NbIrCo (space group No. 194) | PET-OMat-S (machine-learned potential) | Voigt–Reuss–Hill shear modulus: 112.0 GPa | modulus of elasticity (Hill average): 291.8 GPa | stiffness matrix element C11: 424.5 GPa | stiffness matrix element C12: 207.0 GPa | stiffness matrix element C13: 129.2 GPa | stiffness matrix element C33: 448.9 GPa
RbK4CuO2S (space group No. 123) | PBEsol | Voigt–Reuss–Hill shear modulus: 12.10 GPa | modulus of elasticity (Hill average): 31.60 GPa | stiffness matrix element C11: 50.34 GPa | stiffness matrix element C12: 8.78 GPa | stiffness matrix element C13: 15.64 GPa
ZrTaGe2Si2 (space group No. 12) | PET-OMAD-S (machine-learned potential) | Voigt–Reuss–Hill shear modulus: 61.35 GPa | modulus of elasticity (Hill average): 158.7 GPa | ν_VRH: 0.294 | longitudinal acoustic velocity (polycrystalline average): 5.092 km/s | polycrystalline transverse sound velocity: 2.752 km/s | Debye temperature (elastic): 361.5 K
SnPbHf2O6 (space group No. 160) | SevenNet-0 (machine-learned potential) | Voigt–Reuss–Hill shear modulus: 50.20 GPa | modulus of elasticity (Hill average): 131.8 GPa | max. Γ phonon freq. (computed cell): 769.2 cm⁻¹ | enthalpy of mixing ΔH_mix from the R3c end members PbHfO3 and SnHfO3: -1.252 meV per atom | ν_VRH: 0.313 | longitudinal acoustic velocity (polycrystalline average): 4.572 km/s
LiBiH6 (space group P312) | HSE06 | Voigt–Reuss–Hill shear modulus: 11.72 GPa | modulus of elasticity (Hill average): 28.69 GPa | stiffness matrix element C11: 31.06 GPa | stiffness matrix element C12: 10.20 GPa | stiffness matrix element C13: 9.24 GPa | stiffness matrix element C33: 36.77 GPa
W2S5O (space group C2/m) | PET-MAD-S 1.6 (machine-learned potential) (remark: doubtful: it relaxed to a cell whose proportions differ from the given one's by over 8%) | Voigt–Reuss–Hill shear modulus: 24.43 GPa | modulus of elasticity (Hill average): 60.96 GPa | max. Γ phonon freq. (computed cell): 747.5 cm⁻¹ | enthalpy of mixing ΔH_mix from the P4/nmm end members WO3 and WS3: 9.612 meV per atom | ν_VRH: 0.248 | longitudinal acoustic velocity (polycrystalline average): 4.059 km/s
Ti3RuAl2N2 (space group No. 156) | PET-MAD-S 1.6 (machine-learned potential) | Voigt–Reuss–Hill shear modulus: 105.3 GPa | modulus of elasticity (Hill average): 253.6 GPa | stiffness matrix element C11: 255.2 GPa | stiffness matrix element C12: 55.32 GPa | stiffness matrix element C13: 93.90 GPa | stiffness matrix element C33: 304.9 GPa
Mn3Mg2STe4 (space group No. 160) | SevenNet-l3i5 (machine-learned potential) (remark: not the ground state) | Voigt–Reuss–Hill shear modulus: 13.31 GPa | modulus of elasticity (Hill average): 35.87 GPa | stiffness matrix element C11: 58.91 GPa | stiffness matrix element C12: 31.61 GPa | stiffness matrix element C13: 25.43 GPa | stiffness matrix element C33: 70.21 GPa
Ba3In4O9 (space group No. 155) | PBEsol | Voigt–Reuss–Hill shear modulus: 42.94 GPa | modulus of elasticity (Hill average): 114.6 GPa | stiffness matrix element C11: 194.7 GPa | stiffness matrix element C12: 91.27 GPa | stiffness matrix element C13: 61.50 GPa | stiffness matrix element C33: 221.7 GPa
CoIr3Pt8 (space group C2/m) | MACE-MPA-0 (machine-learned potential) | Voigt–Reuss–Hill shear modulus: 98.62 GPa | modulus of elasticity (Hill average): 264.9 GPa | max. Γ phonon freq. (computed cell): 188.6 cm⁻¹ | enthalpy of mixing ΔH_mix from the Immm end members IrPt2 and CoPt2: -5.363 meV per atom | ν_VRH: 0.343 | longitudinal acoustic velocity (polycrystalline average): 4.507 km/s
NbAu (space group P21/m) | PET-OMAD-S (machine-learned potential) | Voigt–Reuss–Hill shear modulus: 22.91 GPa | modulus of elasticity (Hill average): 65.81 GPa | ν_VRH: 0.436 | longitudinal acoustic velocity (polycrystalline average): 3.800 km/s | polycrystalline transverse sound velocity: 1.279 km/s | Debye temperature (elastic): 167.8 K
Mg2Sb2S4BrCl (space group No. 8) | PET-OMAD-S (machine-learned potential) | Voigt–Reuss–Hill shear modulus: 23.26 GPa | modulus of elasticity (Hill average): 57.59 GPa | max. Γ phonon freq. (computed cell): 348.1 cm⁻¹ | enthalpy of mixing ΔH_mix from the C2/m end members MgSbS2Br and MgSbS2Cl: -1.619 meV per atom | ν_VRH: 0.238 | longitudinal acoustic velocity (polycrystalline average): 4.115 km/s
Li2TeI4Br2 (space group No. 5) | rVV10 | Voigt–Reuss–Hill shear modulus: 7.46 GPa | modulus of elasticity (Hill average): 19.28 GPa | max. Γ phonon freq. (computed cell): 249.4 cm⁻¹ | enthalpy of mixing ΔH_mix from the P-31m end members Li2TeI6 and Li2TeBr6: 6.606 meV per atom | ν_VRH: 0.293
GaAl4N5 (space group No. 44) | PET-OMat-S+D3(BJ) (machine-learned potential) | Voigt–Reuss–Hill shear modulus: 121.9 GPa | modulus of elasticity (Hill average): 302.6 GPa | ν_VRH: 0.241 | Vickers hardness predicted by an empirical model: 18.41 GPa | longitudinal acoustic velocity (polycrystalline average): 9.616 km/s | polycrystalline transverse sound velocity: 5.617 km/s
Ca3PtAl3Sn2 (space group No. 189) | PBEsol | Voigt–Reuss–Hill shear modulus: 43.24 GPa | modulus of elasticity (Hill average): 106.5 GPa | stiffness matrix element C11: 105.8 GPa | stiffness matrix element C12: 37.61 GPa | stiffness matrix element C13: 47.59 GPa | stiffness matrix element C33: 122.8 GPa
Ti2Ir (space group No. 139) | PET-OMat-S (machine-learned potential) | Voigt–Reuss–Hill shear modulus: 88.33 GPa | modulus of elasticity (Hill average): 226.4 GPa | stiffness matrix element C11: 255.7 GPa | stiffness matrix element C12: 145.7 GPa | stiffness matrix element C13: 125.8 GPa | stiffness matrix element C33: 251.2 GPa